First-principles data

AlHI₂ adsorbed on η2-CuAl(001) terminated by Al and Cu (axes b < c < a) was studied in RPBE//rev-vdW-DF2 (remark: the same calculation in rev-vdW-DF2 missed its lab check on binding energies), where its free energy of adsorption with harmonic vibrational contributions at 200 °C and 10 Pa equals -0.12 eV, its free energy of adsorption with harmonic vibrational contributions at 300 °C and 10 Pa equals 0.15 eV and its free energy of adsorption with harmonic vibrational contributions at 400 °C and 10 Pa equals 0.42 eV.

Al(CH3CH(CH2)CH3)2(iPr-amd) adsorbed on Al/Cu-terminated θ-CuAl2(101) (iPr-amd: N,N'-diisopropylacetamidinate) was studied in optB88-vdW//rev-vdW-DF2 (remark: the same calculation in rev-vdW-DF2 missed its lab check on binding energies), where its free energy of adsorption with harmonic vibrational contributions at 200 °C and 10 Pa equals 0.27 eV, its free energy of adsorption with harmonic vibrational contributions at 300 °C and 10 Pa equals 0.61 eV and its free energy of adsorption with harmonic vibrational contributions at 400 °C and 10 Pa equals 0.94 eV.

Al(CH₃CH(CH₂)CH₃)2F on Al-terminated NiAl(100) was studied in r²SCAN+rVV10//rev-vdW-DF2 (remark: the same calculation in rev-vdW-DF2 missed its lab check on binding energies; some starts fell apart, so it may be short-lived), where its free energy of adsorption with harmonic vibrational contributions at 200 °C and 10 Pa equals -1.26 eV, its free energy of adsorption with harmonic vibrational contributions at 300 °C and 10 Pa equals -0.96 eV and its free energy of adsorption with harmonic vibrational contributions at 400 °C and 10 Pa equals -0.66 eV.